First-principles data

Q: What does SevenNet-l3i5 (machine-learned potential) give for monoclinic NbSe₂Te₂Zr in P2/m?
A: The lowest zone-center optical phonon frequency (negative if imaginary) is 35.78 cm⁻¹.

Task: estimate the MACE-MPA-0 (machine-learned potential) result for a free-standing 2D crystal of HfS₂Se₂Zr (-2% biaxial strain in its plane).
Answer: E_strained − E_unstrained 8.383 meV per atom and average in-plane stress (tensile positive) -1.759 N/m